Mo3PoTe5 (space group P3), spin-unpolarized / r2SCAN+D4 / volume: 26.8 Å³/atom
La4Ru3 (space group I-43d), no spin / PBE / density: 8.12 g/cm³ / cohesive energy: 5.41 eV/atom / states at Fermi level: 0.33 per eV per atom